CsCl-type CsI in Pm-3m; GGA-PBEsol; lattice constant a: 4.504 Å; density: 4.723 g/cm³; mean distance to the nearest neighbour: 3.900 Å; mean distance from I to its 8 nearest neighbours: 3.900 Å [experimental value: a = 4.56 Å (CsCl type), density 4.52 g/cm³ (CsCl structure, 295 K)]
beta-La; GGA-PBEsol; lattice constant a: 5.134 Å; density: 6.818 g/cm³; mean distance to the nearest neighbour: 3.630 Å; mean distance from La to its 12 nearest neighbours: 3.630 Å [experimental value: a = 5.3 Å (fcc), density 6.19 g/cm³ (β (fcc, A1), phase stable above 310 C)]
Mg3Sb2 in C2/m, no. 12; GGA-PBEsol; lattice constant a: 7.866 Å; lattice constant b: 4.572 Å; lattice constant c: 7.181 Å; density: 4.070 g/cm³; mean distance to the nearest neighbour: 2.873 Å; mean distance from Sb to its 7 nearest neighbours: 2.951 Å [experimental value: Mg3Sb2 (P-3m1): density 4.088 g/cm³ (298 K)]
MoWN2 in P3m1, no. 156; r²SCAN; lattice constant a: 2.921 Å; lattice constant c: 6.331 Å; density: 10.93 g/cm³; mean distance to the nearest neighbour: 1.983 Å
cubic BAs, at 12 GPa; GGA-PBEsol; lattice constant a: 4.665 Å; density: 5.608 g/cm³; mean distance to the nearest neighbour: 2.020 Å; shortest distance from As to its first shell of neighbours: 2.020 Å; longest distance from As to its first shell of neighbours: 2.020 Å; change in volume: -7.064 % [experimental value: BAs (zincblende, F-43m) at ambient pressure: a = 4.78 Å (298 K), density 5.22 g/cm³ (300 K)]
fcc Ru; GGA-PBEsol; lattice constant a: 3.768 Å; density: 12.55 g/cm³; mean distance to the nearest neighbour: 2.665 Å; mean distance from Ru to its 12 nearest neighbours: 2.665 Å [experimental value: Ru (P63/mmc): density 12370 kg/m³, or 12.37 g/cm³ (293 K)]
InAgAu in F-43m, no. 216; GGA-PBEsol; lattice constant a: 6.370 Å; density: 10.79 g/cm³; mean distance to the nearest neighbour: 2.758 Å
wurtzite MgSe in P63mc; GGA-PBEsol; lattice constant a: 4.220 Å; lattice constant c: 6.782 Å; density: 3.279 g/cm³; mean distance to the nearest neighbour: 2.569 Å [experimental value: a = 4.145, c = 6.723 Å (hexagonal); MgSe (phase not stated): density 4.21 g/cm³]